{"compound": "gas-phase dissociation CH2NMe2 → MeN=CH2 + CH3", "system": "parent molecule: dimethylaminomethyl radical", "method": "CCSD(T)//ωB97X-D3(BJ)", "remark": "not checked against measurements", "D_0 [eV]": 0.78}
{"compound": "the aqueous cleavage of the Ge-Sn bond of Ge(OH)3-SnH3 (a cluster model of GeSn) by water", "system": "3 further explicit waters, in pure water, associative path", "method": "PBE0-D3(BJ)/SMD//B3LYP-D4", "remark": "this method missed its lab check", "free energy of the pre-reaction complex with respect to the isolated reactants at 25 °C [kJ mol⁻¹]": 12.6, "G(first intermediate, adduct) − G(separated reactants) at 25 °C [kJ mol⁻¹]": 87.2, "G(TS2) − G(separated reactants) for the Ge–Sn bond-breaking step at 25 °C [kJ mol⁻¹]": 119.9, "ΔG of the second intermediate vs. separated reactants (bond broken, new group bound to the center, 25 °C) [kJ mol⁻¹]": 111.0, "relative Gibbs energy of the third transition state (hydrogen transfer, 25 °C, separated reactants = 0) [kJ mol⁻¹]": 126.8, "ΔG(separated reactants → product complex) at 25 °C [kJ mol⁻¹]": 39.0}